Task: estimate the optB88-vdW result for B₄Ni₃Rh₃Sc₂ in #65 (remark: doubtful: the cell and its end members may not have kept one structure).
Answer: ΔE_mix vs. P6/mmm ScRh₃B₂ and P6/mmm ScNi₃B₂ 7.489 meV atom⁻¹

Q: What does r2SCAN give for Al₄GeLa₂SiZn₂ in #38?
A: The atomic volume is 19.6 Å3/atom.

Task: estimate the r²SCAN+D3(BJ) result for Al₂As₄Sr₃ in #15 (pressurized to 1.5 GPa) (remark: without LO-TO splitting).
Answer: highest-frequency Γ mode without LO–TO splitting 363 cm-1

Task: estimate the r2SCAN result for LaMo2Si2N in I4/mmm.
Answer: product of resistivity and electron mean free path along the c direction 102.7 10⁻¹⁶ Ω m²

Q: What does r2SCAN give for AlF₉Sc₂ in #164 (-2.4% equibiaxial strain in (0001), other strain components zero)?
A: The computed energy gap is 7.43 eV.

Q: What does r2SCAN give for MgSe₃Te₂Zn₄ in #8 (-2% equibiaxial strain in (001))?
A: The ε_s is 9.2.

Task: estimate the r2SCAN result for AgLu₂Pd in #123 (+1% uniaxial deformation along [110]).
Answer: E(ε) − E(0) 0.665 meV atom⁻¹ and longitudinal stress in uniaxial tension (+) or compression (−) 1.040 GPa

Q: What does PET-OMat-S (machine-learned potential) give for Ag₂P₄Sr₃Zn₂ in #164?
A: The Hill shear modulus is 35.02 GPa, the polycrystalline Young's modulus (Hill) is 87.40 GPa, the second-order elastic constant C11 is 119.8 GPa, the second-order elastic constant C12 is 41.60 GPa, the second-order elastic constant C13 is 29.09 GPa and the second-order elastic constant C33 is 88.98 GPa.

Task: estimate the HSE06 result for HfTi2N2 in Immm (at 10 GPa).
Answer: computed energy gap 0.00 eV

Task: estimate the OFR2 result for AsBiCa₂Mg in #36.
Answer: atomic volume 27.0 Å3/atom

Task: estimate the HSEsol result for In₂Rh₂Sn in #164 (+1.5% equibiaxial strain in (0001)).
Answer: frequency of the lowest Γ-point optical mode (negative values denote imaginary frequencies) 108.6 cm-1

Task: estimate the PET-OMat-S (machine-learned potential) result for BiK₂S₃SeY in #6.
Answer: atomic volume 27.9 Å3/atom

Q: What does PBEsol give for Cs2InP in Amm2 (remark: without LO-TO splitting)?
A: The highest-frequency Γ mode without LO–TO splitting is 250 cm-1.

Q: What does PBEsol give for HfO₃Zn in #148?
A: The n_avg (long-wavelength limit, mean over directions) is 2.185 and the Δn (n_e − n_o) is -0.132.

Q: What does r2SCAN give for CaS2 in C2/c?
A: The atomic volume is 22.3 Å3/atom.

Task: estimate the r2SCAN result for P₄Pd₂Sr in #139.
Answer: cell parameter a 6.925 Å, c-axis lattice parameter 5.661 Å, density ρ 5.192 g/cm^3 and mean NN distance 2.387 Å

Task: estimate the PBEsol result for O₄VY in #125.
Answer: structural energy difference relative to the I41/amd form 74.58 meV atom⁻¹

Q: What does r2SCAN give for Al₃GaInSb₅ in #160?
A: The atomic volume is 30.4 Å3/atom.

Q: What does PBEsol give for LiVZr in #129 (pressurized to 2.5 GPa)?
A: The electronic DOS in a window of about ±0.2 eV centered on the Fermi energy is 0.824 states/eV per atom.

Q: What does MS1 give for Cd₂PbS₂Te in #156?
A: The atomic volume is 32.2 Å3/atom.

Q: What does AM05 give for Ag₂F₂SeSr₂Te in #99 (remark: without LO-TO splitting)?
A: The highest-frequency Γ mode without LO–TO splitting is 279 cm-1.

Q: What does r2SCAN give for NbZr2Zn3 in P4/mmm?
A: The atomic volume is 17.5 Å3/atom.

Q: What does HSE06 give for Br₆Pb₂Sn in #166 (pressurized to 1 GPa)?
A: The computed energy gap is 2.76 eV.

Task: estimate the DD-RSH-CAM result for As₂Ba₂O₈Sr in #166.
Answer: computed energy gap 8.35 eV